Simulation summary

Calculations on a (001) film of europium orthovanadate (thickness t ≈ 11 Å) with r2SCAN yield a magnetic moment of 1.00 μB per atom. With LDA, we obtain for FeGa5Ru4 in P4/mmm a magnetic moment of 0.12 μB per atom. Calculations on melilite-type Ba2CuGe2O7 (100) (t_film = 8.5 Å) with PBEsol+U yield a magnetic moment of 0.08 μB per atom. Calculations on a (100) film of Mn3Ga2Al2 (about 8 Å thick (on the ordered crystal's own axes)) with HSE06 yield a magnetic moment of 1.43 μB per atom. With r2SCAN, we obtain for ILaNiO6 (11-20) in P312 (t_film = 5.2 Å) a magnetic moment of 0.22 μB per atom. Calculations on AgBr3Cl3KRe in P1 with AM05 yield a magnetic moment of 0.33 μB per atom. Calculations on Ag2AlTi (110) in P4/mmm (t_film = 8.4 Å) with r²SCAN+rVV10 yield a magnetic moment of 0.39 μB per atom. Calculations on the (0001) surface of Ba2NiF6 in P-3m1 (9.0 Å film) with LDA+U yield a magnetic moment of 0.22 μB per atom. With r2SCAN, we obtain for NiPt8 (001) in I4/mmm (t_film = 5.8 Å) a magnetic moment of 0.30 μB per atom. With PBEsol, we obtain for the (11-20) surface of RhCoNiAl3 in P3m1 (6.1 Å film) a magnetic moment of 0.00 μB per atom. With PBEsol, we obtain for Co5FeTi7 in Cm a magnetic moment of 0.02 μB per atom. Calculations on Cl6Cs2CuMn (100) in I4/mmm (t_film = 14.4 Å) with HISS yield a magnetic moment of 0.40 μB per atom. With PBEsol, we obtain for Ag3Co4Ir in P3m1 a magnetic moment of 0.87 μB per atom. With HSE06, we obtain for Co5Ni2Rh (100) in Pmmn (t_film = 10.1 Å) (remark: doubtful: the cells may be in different spin or electronic states, so their differences needn't come from the stated change) a magnetic moment of 1.58 μB per atom. Calculations on Al3FeMn2 (110) in P4/mmm (t_film = 8.0 Å) with HSE06 yield a magnetic moment of 1.59 μB per atom. With r2SCAN, we obtain for CaFeNP (100) in P4/nmm (t_film = 7.3 Å) a magnetic moment of 0.34 μB per atom.